{"formula": "VSi", "sg": "P213", "xc": "DFT (r2SCAN)", "electronic DOS in a window of about ±0.2 eV centered on the Fermi energy [states/eV per atom]": 0.447}